DFT results

Q: What does GGA-PBEsol give for the band of the torsion of OH bonded to Ga (one mode per cell) at the reacting site before the step O-H* + SiH3(NiPr2) → O-SiH3* + HNiPr2 on InGaZnO4 (amorphous, surface OH: 6.9 nm⁻²) (in-plane cell area of 1.2 nm²) (remark: such values missed their lab check in r2SCAN+rVV10; one small patch, and a learned potential made the glass)?
A: The harmonic vibrational frequency is 580 cm^-1.

Q: What does r2SCAN+rVV10 give for the band of the Si-O stretch of OH bonded to Si (mixed with the motion of the slab's own bonds; bend of OH bonded to Si; the higher in wavenumber of 2 such; 2 modes per cell) at the reacting site after the step O-HfBr3* + H2O → O-HfBr2(OH)* + HBr (earlier: HfBr4 binds at O-H and loses Br as HBr) on OH-terminated α-cristobalite SiO2(101) with 4.9 single Si-OH groups per nm² (in-plane cell area of 1.6 nm²) (remark: such values missed their lab check in r2SCAN+rVV10; the product may have lower forms)?
A: The intensity-weighted centroid of the harmonic frequencies is 951 cm^-1 and the harmonic wavenumber after deuteration (H → D) is 926 cm^-1.

Q: What does r2SCAN+rVV10 give for the band of the wag of H bonded to Mo and Si (one mode per cell) at the reacting site after the step SiH3* → SiH2* + H* (earlier: SiH4 dissociates at its bond to H) on bare Mo(110) (1.1 nm² cell) (remark: such values missed their lab check in r2SCAN+rVV10; the product may have lower forms)?
A: The harmonic vibrational frequency is 302 cm^-1 and the harmonic wavenumber after deuteration (H → D) is 226 cm^-1.

Task: estimate the r2SCAN+rVV10 result for a loss peak (mostly the Ge-H stretch of GeH bonded to three Ge) in the infrared difference spectrum (after less before, reacting groups only, field normal to the surface, 20 cm-1 line width) of the step S-H* + MoO2Cl2 → S-MoO2Cl* + HCl on Ge(100)-(2×1):H,SH (one of each per dimer, SH at the same end of every dimer in a row) (in-plane cell area of 1.3 nm²) (remark: the product may have lower forms).
Answer: harmonic vibrational frequency 2056 cm^-1

Q: What does r²SCAN give for a complex of P on the In site and a Sn-for-In substitution in ZB InP (charge +1, Cs symmetry, local vibrational mode: the 11th highest of 11, in a phonon gap) (remark: its lab check passed, but had no case like this)?
A: The harmonic frequency is 190 cm^-1.

Q: What does PBEsol at r2SCAN's lattice give for a complex of an Y vacancy defect and a H interstitial in cubic Y2O3 (Ia-3) (charge -2, C1 symmetry, local vibrational mode: the 3rd highest of 3 found about its light atoms, a bend or wag of H across its bond to O) (remark: its lab check passed, but had no case like this)?
A: The harmonic frequency is 639 cm^-1.

Task: estimate the rev-vdW-DF2 result for the band of the antisymmetric Si-O stretch of O bonded to C and Si (mixed with the O-C stretch of CH3 bonded to O; one mode per cell) at the reacting site after the step Si-H* + SiPh(OMe)3 → Si-SiPh(OMe)2* + MeOH on Si(100)-(2×1)-H phase with all dimers doubly occupied as H–Si–Si–H (in-plane cell area of 1.2 nm²) (remark: the product may have lower forms).
Answer: harmonic vibrational frequency 777 cm^-1

Q: What does HSE06 at r2SCAN's lattice give for a complex of a Li-for-Zn substitution and a Si-for-Zn substitution in B4 ZnO (charge +1, Cs symmetry, local vibrational mode: the 3rd highest of 8 found about its light atoms) (remark: its lab check passed, but had no case like this; further local modes may be missing)?
A: The harmonic frequency is 832 cm^-1.

Q: What does GGA-PBEsol give for the band of the N-H stretch of hydrogen-bonded NH bonded to two Si (one mode per cell) at the reacting site after the step N-HfCl(NH2)2* + NH3 → N-Hf(NH2)3* + HCl (earlier: HfCl4 binds at N-H and loses Cl as HCl, then NH3 replaces the grafted group's Cl with NH2, releasing HCl (twice)) on β-Si3N4(0001) with 6.0 NH2 and 6.0 NH per nm² (1.5 nm² cell) (remark: such values missed their lab check in r2SCAN+rVV10; the product may have lower forms)?
A: The harmonic vibrational frequency is 2979 cm^-1.

Task: estimate the r²SCAN result for a complex of a Ti-for-Zr substitution and an O self-interstitial in monoclinic ZrO2 (P2_1/c) (charge +1, C1 symmetry, local vibrational mode: the only one, mainly a stretch of O-O) (remark: its lab check passed, but had no case like this).
Answer: harmonic frequency 987 cm^-1, harmonic vibrational frequency with ¹⁸O substituted for ¹⁶O at the defect O atom 961 cm^-1 and harmonic LVM frequency (¹⁸O instead of ¹⁶O on one atom 1.38 Å away from the defect oxygen) 958 cm^-1

Q: What does HSE give for a complex of a C-for-S substitution and a Re-for-Mo substitution in molybdenite (MoS2) (P6_3/mmc) (2H polytype, at the measured lattice, charge -1, Cs symmetry, local vibrational mode: the 3rd highest of 3)?
A: The harmonic frequency is 597 cm^-1.

Task: estimate the r2SCAN+rVV10 result for the band of the up-and-down vibration of H bonded to three Ru (one mode per cell) at the reacting site after the step NMe2* → MeN=CH2* + H* (earlier: NMe2 is adsorbed alone) on pristine Ru(0001) slab (in-plane cell area of 1.0 nm²) (remark: such values missed their lab check in r2SCAN+rVV10; the product may have lower forms).
Answer: harmonic vibrational frequency 1201 cm^-1

Q: What does r2SCAN+rVV10 give for the band of the O-H stretch of hydrogen-bonded OH bonded to two Hf (the lower in wavenumber of 2 such; one mode per cell) at the reacting site after the step O-H* + MoO2Cl2 → O-MoO2Cl* + HCl on HfO2 (amorphous, surface OH: 6.7 nm⁻²) (in-plane cell area of 1.2 nm²) (remark: such values missed their lab check in r2SCAN+rVV10; one small patch, and a learned potential made the glass; the product may have lower forms)?
A: The harmonic vibrational frequency is 3585 cm^-1 and the harmonic wavenumber after deuteration (H → D) is 2611 cm^-1.

Task: estimate the r²SCAN result for a complex of a B-for-Si substitution and a B-for-Si substitution in 4H-SiC (4H polytype, charge 0, C1 symmetry, local vibrational mode: the 4th highest of 4, mostly of atoms other than the defect's B and B, in a phonon gap) (remark: its lab check passed, but had no case like this).
Answer: harmonic frequency 679 cm^-1 and harmonic LVM frequency with the defect's B pair as ¹⁰B–¹⁰B instead of ¹¹B–¹¹B 681 cm^-1

Q: What does HSE06 at r2SCAN's lattice give for a complex of a Be-for-Ga substitution and a P-for-N substitution in wurtzite GaN (charge +1, C1 symmetry, local vibrational mode: the highest of 8)?
A: The harmonic frequency is 846 cm^-1.

Q: What does PBEsol at r2SCAN's lattice give for a complex of a Sc-for-Hf substitution and a Si-for-Hf substitution in ordered Hf0.5Zr0.5O2 (Pc) (polar orthorhombic phase, Hf and Zr in alternate (001) planes, charge -1, C1 symmetry, local vibrational mode: the highest of 3, mainly a stretch of O-Si) (remark: its lab check passed, but had no case like this; the structure may be metastable in r2SCAN)?
A: The harmonic frequency is 839 cm^-1.